DFT results

We ran r2SCAN+rVV10 on P-3m1 Sc2C(0001) on Fm-3m CaS(100) (remark: this method failed a lab check: work of separation) and found that its work of separation is 0.856 J m⁻².

When TaC(100)/LiPb(112̄0), fit 2 is calculated with r2SCAN+rVV10, the work of separation is 1.12 J m⁻², the shortest distance across the interface is 2.21 Å and the contact potential difference (CPD) is -0.205 eV.

When I4/mmm Pt2Si(112) on Fm-3m CaO(100), fit 2 is calculated with r2SCAN+rVV10 (remark: this method failed a lab check: work of separation), the work of separation is 1.20 J m⁻².

When Mg₂Ge(110)/HfSiO₄(101) is calculated with r2SCAN+rVV10, the work of separation is 1.48 J m⁻², the shortest distance across the interface is 1.97 Å and the interfacial dipole energy is 1.92 eV.

We ran r2SCAN+rVV10 on BaMoO₄(001)/tetragonal HfO₂(001) and found that its work of separation is 1.17 J m⁻², its shortest distance across the interface is 2.08 Å and its interfacial dipole energy is -1.47 eV.

When Zr(0001)/SrSn₂As₂(0001) is calculated with r2SCAN+rVV10, the work of separation is 1.54 J m⁻², the shortest distance across the interface is 2.73 Å and the contact potential difference (CPD) is 0.609 eV.

We ran r2SCAN+rVV10 on Fe(110) on In2O3(0001) (corundum structure) (remark: this method failed a lab check: a work of adhesion's change between two substrates) and found that its work of separation is 1.82 J m⁻², its work of adhesion (limited to the metal's work of cohesion) is 1.82 J m⁻² and its θc is 111 deg.

When WC(112̄0)/NbP(101) is calculated with r2SCAN+rVV10, the work of separation is 3.65 J m⁻², the shortest distance across the interface is 1.78 Å and the contact potential difference (CPD) is 0.163 eV.

We ran r2SCAN+rVV10 on HfW₂(100)/Si(100) (remark: this method failed a lab check: work of separation) and found that its work of separation is 4.42 J m⁻².

We ran r2SCAN+rVV10 on IrO₂(101)/rhombohedral LaAlO₃(101̄1), fit 3 (remark: this method failed a lab check: work of separation) and found that its work of separation is 1.74 J m⁻².

When P4/nmm LaOCl(001) on P4/nmm NdOCl(001) is calculated with r2SCAN+rVV10, the work of separation is 0.748 J m⁻², the shortest distance across the interface is 3.15 Å and the interfacial dipole energy is -0.203 eV.

We ran r2SCAN+rVV10 on K(110)/Ba₃SnO(110) and found that its work of separation is 0.338 J m⁻², its shortest distance across the interface is 2.76 Å and its contact potential difference (CPD) is 0.638 eV.

When GaSb(110)/InGaSb₂(112) [zincblende (110)], fit 2 is calculated with r2SCAN+rVV10, the work of separation is 1.27 J m⁻², the shortest distance across the interface is 2.65 Å and the interfacial dipole energy is 0.0681 eV.

When MoC(101̄1)/BiTi₈O₇(010) is calculated with r2SCAN+rVV10, the work of separation is 3.92 J m⁻², the shortest distance across the interface is 2.21 Å and the contact potential difference (CPD) is 0.848 eV.

When RhTe(101̄0)/AlGaN₂(100) [wurtzite (11-20)] is calculated with r2SCAN+rVV10 (remark: this method failed a lab check: work of separation), the work of separation is 0.809 J m⁻².

When P2/c GdTaO4(010) on R-3m Sr2NI(0001) is calculated with r2SCAN+rVV10, the work of separation is 0.240 J m⁻², the shortest distance across the interface is 3.35 Å and the interfacial dipole energy is 0.417 eV.

We ran r2SCAN+rVV10 on NaF(100)/cubic CdSe(110), fit 3 and found that its work of separation is 0.212 J m⁻², its shortest distance across the interface is 2.38 Å and its interfacial dipole energy is -1.67 eV.

When SrF₂(111)/hexagonal CdS(101̄0) is calculated with r2SCAN+rVV10, the work of separation is 0.549 J m⁻², the shortest distance across the interface is 2.35 Å and the interfacial dipole energy is -0.814 eV.

We ran r2SCAN+rVV10 on ZnSe(111)A/InSe(0001) [P6₃/mmc] and found that its work of separation is 0.358 J m⁻², its shortest distance across the interface is 2.93 Å and its interfacial dipole energy is 0.494 eV.

When P6322 Ni3N(10-11) on P63mc InN(10-10) is calculated with r2SCAN+rVV10 (remark: this method failed a lab check: work of separation), the work of separation is 2.90 J m⁻².

When Pnma ScAlO3(100) on F-43m GaAs(110) is calculated with r2SCAN+rVV10, the work of separation is 0.518 J m⁻², the shortest distance across the interface is 2.00 Å and the interfacial dipole energy is -0.861 eV.

When CsF(100)/RbH(100) is calculated with r2SCAN+rVV10, the work of separation is 0.403 J m⁻², the shortest distance across the interface is 2.87 Å and the interfacial dipole energy is -0.805 eV.

When cubic CdS(110)/CuInSe₂(110) is calculated with r2SCAN+rVV10, the work of separation is 1.11 J m⁻², the shortest distance across the interface is 2.25 Å and the interfacial dipole energy is 0.00251 eV.

When P63/mmc Co(10-10) on P-6m2 WC(10-10), fit 3 is calculated with r2SCAN+rVV10, the work of separation is 4.85 J m⁻², the shortest distance across the interface is 1.92 Å and the contact potential difference (CPD) is -0.636 eV.